First-principles data

orthorhombic nickel diselenide / HSE06 hybrid DFT / calculated Eg 0.00 eV
Rb3KZn2SnPb [Pm] / B1WC / calculated Eg 0.82 eV
CsHgFCl2 [P2_1/m], (010) facet, 4.5 Å thick film / sX-LDA (remark: doubtful: the cells may differ in a second way, such as a distortion that only some of them made, so their differences needn't come from the stated change) / calculated Eg 4.74 eV
CaMgAu4In2 [R-3m] / r2SCAN+SOC / calculated Eg 0.00 eV
AgInS2 [Pmn21], (100) surface, 4.1 Å film / BEEF-vdW / calculated Eg 1.64 eV [lab value: bulk AgInS2 (chalcopyrite, I-42d): band gap 1.9 eV (298 K, low-temperature form)]
TaNi2Te3 [P2_1/m] / MS1 / calculated Eg 0.00 eV
KC2N2I [C2/m] / HSE06 hybrid DFT / calculated Eg 5.92 eV
Hf2Zr2C3 [P-1] / GGA-PBEsol (remark: doubtful: it relaxed to a cell whose proportions differ from the given one's by over 8%) / calculated Eg 0.00 eV
Hf5Fe4Zn [P4/mmm] / HSE06 hybrid DFT / calculated Eg 0.00 eV
MgAgZn2 [I-4m2], (100) facet, 4.1 Å thick film / HSE06 hybrid DFT / calculated Eg 0.00 eV
SnAsS [P-1] / PBE0-1/3 / calculated Eg 2.40 eV
IrPt2B2 [C2/m], (001) facet, 10.8 Å thick film / GGA-PBEsol / calculated Eg 0.00 eV